First-principles data

At the DFT (PBEsol) level, the band of the Si-O stretch of OH bonded to Si (the 3rd highest in wavenumber of 3 such; one mode per cell) at the reacting site after the step (O)2Hf(NEtMe)2* + H2O → (O)2Hf(NEtMe)(OH)* + HNEtMe (earlier: Hf(NEtMe)4 binds at O-H and loses NEtMe as HNEtMe, then the grafted group loses NEtMe as HNEtMe to another O-H) on amorphous SiO2 slab bearing 4.1 OH per square nanometer of surface (cell area 1.5 nm²) (remark: such values missed their lab check in r2SCAN+rVV10; one small patch, and a learned potential made the glass; the product may have lower forms) shows a band position (harmonic approximation) of 874 cm⁻¹.

At the DFT (r2SCAN) level, Si_Y-O_i in cubic yttrium oxide (charge -1, C1 symmetry, local vibrational mode: the 2nd highest of 5 found about its light atoms) (remark: its lab check passed, but had no case like this) shows a harmonic wavenumber ν̃ of 887 cm⁻¹ and a wavenumber ν̃ in the harmonic approximation (Si-30 replacing Si-28 on the defect's Si site) of 874 cm⁻¹.

According to rev-vdW-DF2, the band of the wag of NH2 bonded to Hf and Si (mixed with the twist of NH2 bonded to Hf and Si; the 2nd highest in wavenumber of 4 such; one mode per cell) at the reacting site after the step N-H* + HfBr4 → N-HfBr3* + HBr on β-Si3N4(0001) functionalized with NH2 at 6.0/nm² and NH at 6.0/nm² (cell area 1.5 nm²) (remark: such values missed their lab check in r2SCAN+rVV10; the product may have lower forms) has a band position (harmonic approximation) of 1010 cm⁻¹.

According to PBEsol at r2SCAN's lattice, Ge_Zr-Si_Zr in baddeleyite (zirconia) (charge +1, C1 symmetry, local vibrational mode: the highest of 3, mainly a stretch of O-Si) (remark: its lab check passed, but had no case like this) has a harmonic wavenumber ν̃ of 904 cm⁻¹.

According to DFT (PBEsol), the band of the symmetric N-C stretch of CH3 bonded to N (one mode per cell) at the reacting site after the step SiMe3(NMe2) → SiMe3* + NMe2* on bare Ag(111) surface (cell area 1.2 nm²) (remark: such values missed their lab check in r2SCAN+rVV10; the product may have lower forms) has a band position (harmonic approximation) of 922 cm⁻¹.

According to r2SCAN+rVV10, a gain peak (mostly the symmetric B-H stretch of BH2 bonded to two Ge) in the infrared difference spectrum (after less before, reacting groups only, field normal to the surface, 20 cm-1 line width) of the step B2H6(g) → BH3* + BH3(g) (at the two atoms of one dimer (bare Ge and bare Ge)) on (2×1) Ge(001) with H termination everywhere else (cell area 2.6 nm²) (remark: the product may have lower forms) has a band position (harmonic approximation) of 2520 cm⁻¹.

According to rev-vdW-DF2, the band of the antisymmetric Si-C stretch of CH3 bonded to Si (mixed with the rock of CH3 bonded to Si; 2 modes per cell) at the reacting site after the step O-H* + SiMe3(NMe2) → O-SiMe3* + HNMe2 on hydroxylated m-HfO2(001) surface at a bridging OH coverage of 7.6 nm⁻² (cell area 1.1 nm²) (remark: such values missed their lab check in r2SCAN+rVV10; the product may have lower forms) has an intensity-weighted harmonic frequency ΣI_iω_i/ΣI_i of 664 cm⁻¹.

At the HSE06 at r2SCAN's lattice level, B on Si's site next to P on Si's site in 3C-SiC in F-43m (3C polytype, charge 0, Cs symmetry, local vibrational mode: the 3rd highest of 4, in a phonon gap) (remark: its lab check passed, but had no case like this) shows a harmonic wavenumber ν̃ of 713 cm⁻¹.

According to PBEsol at r2SCAN's lattice, S_O-Zn_Ga in β-gallium oxide in No. 12 (charge +3, at a 6-fold site of Ga and a 4-fold site of O, C1 but nearly Cs symmetry, local vibrational mode: the highest of 2) (remark: its lab check passed, but had no case like this) has a harmonic wavenumber ν̃ of 883 cm⁻¹.

According to DFT (PBEsol), the band of the rock of CH3 bonded to C (mixed with the twist of CH2 bonded to C and Zn; the 3rd highest in wavenumber of 4 such; 3 modes per cell) at the reacting site after the step ZnEt2 → ZnEt* + Et* on bare Rh(111) (1.0 nm² cell) (remark: such values missed their lab check in r2SCAN+rVV10; the product may have lower forms) has an intensity-weighted harmonic frequency ΣI_iω_i/ΣI_i of 888 cm⁻¹.

According to DFT (PBEsol), the band of the antisymmetric Zn-O stretch of O bonded to Al and two Zn (mixed with the skeletal bend at Al bonded to two Cl and two O; one mode per cell) at the reacting site before the step O-AlCl2* + H2O → O-AlCl(OH)* + HCl (earlier: AlCl3 monomer binds at O-H and loses Cl as HCl) on amorphous InGaZnO4 slab bearing 6.9 OH per square nanometer of surface (cell area 1.2 nm²) (remark: such values missed their lab check in r2SCAN+rVV10; one small patch, and a learned potential made the glass) has a band position (harmonic approximation) of 464 cm⁻¹.

According to rev-vdW-DF2, the band of the C-O stretch of O bonded to C and W (mixed with the antisymmetric deformation of CH3 bonded to C; the higher in wavenumber of 2 such; one mode per cell) at the reacting site after the step Ru(dmbd)(CO)3 → Ru(dmbd)(CO)2* + CO* (dmbd = 2,3-dimethylbutadiene) on bare W(110) surface (cell area 1.1 nm²) (remark: such values missed their lab check in r2SCAN+rVV10; the product may have lower forms) has a band position (harmonic approximation) of 1410 cm⁻¹.

According to RPBE at r2SCAN's lattice, As_B-H_i in c-boron arsenide (charge 0, C3v symmetry, local vibrational mode: the 2nd highest of 2, a bend or wag of H across its bond to As, 2-fold degenerate) has a vibrational wavenumber in the harmonic approximation using a cell with 64 sites and a single k point of 956 cm⁻¹.

According to DFT (PBEsol), the band of the O-H stretch of hydrogen-bonded OH bonded to three Al (the highest in wavenumber of 3 such; one mode per cell) at the reacting site after the step O-H* + SiMe3(NMe2) → O-SiMe3* + HNMe2 on OH-terminated α-Al2O3(1-102) with 4.1 terminal OH nm⁻² and 4.1 bridging OH nm⁻² (cell area 1.2 nm²) (remark: such values missed their lab check in r2SCAN+rVV10; the product may have lower forms) has a band position (harmonic approximation) of 2564 cm⁻¹.

At the DFT (PBEsol) level, the band of the rock of CH3 bonded to N (mixed with the umbrella of CH3 bonded to Si; the highest in wavenumber of 3 such; one mode per cell) at the reacting site after the step SiMe3* → SiMe2* + Me* (earlier: SiMe3(NMe2) dissociates at its bond to NMe2) on bare Al(111) surface (cell area 1.1 nm²) (remark: such values missed their lab check in r2SCAN+rVV10; the product may have lower forms) shows a band position (harmonic approximation) of 1178 cm⁻¹.

At the DFT (r2SCAN) level, B_Ga-Mn_Ga in α-gallium nitride (charge +1, C1 symmetry, local vibrational mode: the 5th highest of 10, in a phonon gap) (remark: its lab check passed, but had no case like this) shows a harmonic wavenumber ν̃ of 514 cm⁻¹ and a harmonic vibrational frequency with the defect's ¹¹B replaced by ¹⁰B of 516 cm⁻¹.